DFT results

wurtzite GaN (P63mc), Mg on Ga's site next to a vacancy of Ga, charge -1, spin 3/2, about C1 symmetry, nucleus: Ga with 4 N at 1.89 to 1.96 Å, 1.89 Å from the atom with the most spin by DD-PBE0 on HSE06 geometries (remark: the isotropic part lacks core polarization) → isotropic hf interaction constant a of ⁶⁹Ga -35.0 MHz, axial hyperfine coupling constant b of ⁶⁹Ga (with A∥ = a + 2b) 0.71 MHz